- Ba3SrO2I4 (space group Cm): MACE-MPA-0 (machine-learned potential) G_Hill 8.65 GPa, aggregate Young's modulus Y (VRH) 23.03 GPa, frequency of the highest optical mode at Γ in the computed cell 393.1 cm^-1, ΔE_mix vs. Ibam Sr2OI2 and Ibam Ba2OI2 4.742 meV atom⁻¹, Poisson's ratio (Hill) 0.332, polycrystalline longitudinal sound velocity 2.686 km/s